DFT results

According to r2SCAN meta-GGA, zircon-type YbVO₄ has a ρ of 6.18 g/cm3.